Computed values

alpha-Al2O3 (R-3c), In on Al's site, net spin 1 μB at charge -1 and 0 μB at charge -2
functional: HSE
remark: one charge is never the lowest (negative U)
mass-weighted displacement ΔQ between the charge states (-1/-2): 2.53 amu^½ Å
largest displacement of an atom between the charge states (-1/-2): 0.20 Å

an O vacancy near the interface of SiO2 on the polar faces of Al0.25Ga0.75N, 2.7 Å into the amorphous SiO2 from interface 2, the N face, (000-1), of Al0.25Ga0.75N against SiO2, at a site bonded to 2 Si
functional: HSE
remark: one site in one model; includes a wider rearrangement of the stack; not converged with the cell's size; this method missed its lab check; includes rebonding
mass-weighted displacement ΔQ between the charge states (+2/0): 15.3 amu^½ Å

ZrHfO4 (Pc), O-site N, initially on an O site coordinated by 2 Hf + 2 Zr (mean bond 2.19 Å), after trapping an electron on an O site with 2 Hf + 2 Zr (mean bond 2.19 Å), magnetic moment 0 μB for q = +5 and 1 μB for q = +4, q = +4 in its metastable geometry
functional: DD-r²SCAN
remark: it has rearranged away from the named sites; one charge is never the lowest (negative U); an unsure charge correction; a lower structure may be missing
mass-weighted displacement ΔQ between the charge states (+5/+4): 5.27 amu^½ Å
largest displacement of an atom between the charge states (+5/+4): 0.31 Å

cubic Y2O3 (Ia-3), Mn on Y's site, on the Y site with 6 O neighbours at a mean 2.28 Å, net spin 3 μB at charge +1 and 4 μB at charge 0
functional: DD-r²SCAN
mass-weighted displacement ΔQ between the charge states (+1/0): 2.99 amu^½ Å
largest displacement of an atom between the charge states (+1/0): 0.40 Å

hexagonal La2O3 (P-3m1), Ge on La's site, net spin 1 μB at charge 0 and 0 μB at charge -1, in a metastable form at charge 0
functional: HISS
remark: one charge is never the lowest (negative U)
mass-weighted displacement ΔQ between the charge states (0/-1): 2.94 amu^½ Å
largest displacement of an atom between the charge states (0/-1): 0.30 Å

Ge, substitutional Pd, spin magnetic moments of 1 and 0 μB in charge states +1 and 0, respectively
functional: HISS
remark: the spin is unsure
mass-weighted displacement ΔQ between the charge states (+1/0): 2.87 amu^½ Å
largest displacement of an atom between the charge states (+1/0): 0.11 Å

ZrSiO4 (I41/amd), missing Si atom, spin magnetic moments of 2 and 1 μB in charge states 0 and -1, respectively
functional: r²SCAN
remark: the same atoms are lower as another defect
mass-weighted displacement ΔQ between the charge states (0/-1): 2.67 amu^½ Å
largest displacement of an atom between the charge states (0/-1): 0.45 Å

CdTe, Cd-site Ru, spin magnetic moments of 4 and 3 μB in charge states 0 and -1, respectively
functional: HISS
mass-weighted displacement ΔQ between the charge states (0/-1): 2.21 amu^½ Å
largest displacement of an atom between the charge states (0/-1): 0.05 Å

zinc-blende GaP (F-43m), interstitial H, net spin 1 μB at charge 0 and 0 μB at charge -1, in a metastable form at charge 0
functional: HISS
remark: one charge is never the lowest (negative U)
mass-weighted displacement ΔQ between the charge states (0/-1): 4.83 amu^½ Å
largest displacement of an atom between the charge states (0/-1): 0.53 Å

wurtzite AlN (P63mc), Pt on Al's site, net spin 1 μB at charge +2 and 2 μB at charge +1
functional: r²SCAN
mass-weighted displacement ΔQ between the charge states (+2/+1): 1.35 amu^½ Å
largest displacement of an atom between the charge states (+2/+1): 0.11 Å

near-interface O vacancy in HfO2/GaAs(110), 4.2 Å inside the amorphous HfO2 layer from interface 1, the top (110) GaAs face, 4 Hf neighbours bonded
functional: HSE
remark: one site in one model; one charge is only metastable; the glass itself may hold the carrier; the defect moves or rebonds away from this site; includes a wider rearrangement of the stack; a lower structure may be missing; this method missed its lab check; includes rebonding
mass-weighted displacement ΔQ between the charge states (+2/0): 21.3 amu^½ Å

Si, Zn–Sb complex (Zn_Si–Sb_Si), spin magnetic moments of 1 and 0 μB in charge states 0 and -1, respectively
functional: HSE
mass-weighted displacement ΔQ between the charge states (0/-1): 1.34 amu^½ Å
largest displacement of an atom between the charge states (0/-1): 0.08 Å